Calculated properties

chalcopyrite CuBSe2 was studied in r²SCAN, where its m_h* (Fröhlich model) equals 0.49 m_0 and its Fröhlich effective mass for electrons equals 0.44 m_0. Within r²SCAN, ordered ZnSe0.5S0.5 (R3m, no. 160) is found to have a m_h* (Fröhlich model) of 0.62 m_0 and a Fröhlich effective mass for electrons of 0.17 m_0. Within r²SCAN, pyrochlore scandium disilicate (Fd-3m, no. 227) is found to have a m_h* (Fröhlich model) of 2.4 m_0 and a Fröhlich effective mass for electrons of 5.2 m_0. Within r²SCAN, Ca4Al6O13 (I-43m) is found to have a m_h* (Fröhlich model) of 18 m_0 and a Fröhlich effective mass for electrons of 0.48 m_0. Within r²SCAN, In3AlO6 (R-3) is found to have a m_h* (Fröhlich model) of 4.9 m_0 and a Fröhlich effective mass for electrons of 0.25 m_0. Ag2GaAlO4 (P-3m1) was studied in r²SCAN, where its Fröhlich effective mass for electrons equals 0.45 m_0. Au2Rb6I3Br (C2/m, no. 12) was studied in r²SCAN, where its m_h* (Fröhlich model) equals 6.0 m_0 and its Fröhlich effective mass for electrons equals 0.82 m_0. ordered Sc0.125Al0.875N (Cm, no. 8) was studied in r²SCAN, where its m_h* (Fröhlich model) equals 3.5 m_0 and its Fröhlich effective mass for electrons equals 0.32 m_0. tricalcium aluminate (I4/mmm, no. 139) was studied in r²SCAN, where its m_h* (Fröhlich model) equals 1.4 m_0 and its Fröhlich effective mass for electrons equals 0.65 m_0. Within r²SCAN, PtGeSe (Pca2_1, no. 29) is found to have a m_h* (Fröhlich model) of 0.34 m_0 and a Fröhlich effective mass for electrons of 0.18 m_0. Within r²SCAN, GaAg2BS4 (I-4, no. 82) is found to have a m_h* (Fröhlich model) of 0.94 m_0 and a Fröhlich effective mass for electrons of 0.22 m_0. Within r²SCAN, HgZnSe2 (Pmn21) is found to have a m_h* (Fröhlich model) of 0.39 m_0 and a Fröhlich effective mass for electrons of 0.048 m_0. cadmium telluride (P6_422, no. 181) was studied in r²SCAN, where its m_h* (Fröhlich model) equals 0.32 m_0 and its Fröhlich effective mass for electrons equals 0.072 m_0. Within r²SCAN, stannite copper zinc germanium sulfide (I-42m, no. 121) is found to have a m_h* (Fröhlich model) of 0.68 m_0 and a Fröhlich effective mass for electrons of 0.18 m_0. RuBiS (P2_1/c, no. 14) was studied in r²SCAN, where its m_h* (Fröhlich model) equals 0.71 m_0 and its Fröhlich effective mass for electrons equals 0.66 m_0. MgGeP2 (I-42d) was studied in r²SCAN, where its m_h* (Fröhlich model) equals 0.40 m_0 and its Fröhlich effective mass for electrons equals 0.36 m_0. MgSb2O4 (P4_2/mbc, no. 135) was studied in r²SCAN, where its m_h* (Fröhlich model) equals 2.2 m_0 and its Fröhlich effective mass for electrons equals 1.5 m_0. Within r²SCAN, Al4Sb3As (P-43m) is found to have a m_h* (Fröhlich model) of 0.45 m_0 and a Fröhlich effective mass for electrons of 0.19 m_0. Cu2CdSiS4 (Pmn21) was studied in r²SCAN, where its m_h* (Fröhlich model) equals 1.1 m_0 and its Fröhlich effective mass for electrons equals 0.23 m_0. monoclinic indium monoselenide was studied in r²SCAN, where its m_h* (Fröhlich model) equals 0.36 m_0 and its Fröhlich effective mass for electrons equals 0.29 m_0. Within r²SCAN, ordered Cd0.75Zn0.25Te (I-42m, no. 121) is found to have a m_h* (Fröhlich model) of 0.48 m_0 and a Fröhlich effective mass for electrons of 0.097 m_0. Within r²SCAN, Ge(TeO3)2 (P21/c) is found to have a m_h* (Fröhlich model) of 2.9 m_0 and a Fröhlich effective mass for electrons of 2.0 m_0. Zr3GeO8 (I-42m) was studied in r²SCAN, where its m_h* (Fröhlich model) equals 2.3 m_0 and its Fröhlich effective mass for electrons equals 1.5 m_0. B1 calcium oxide was studied in r²SCAN, where its m_h* (Fröhlich model) equals 1.4 m_0 and its Fröhlich effective mass for electrons equals 0.61 m_0.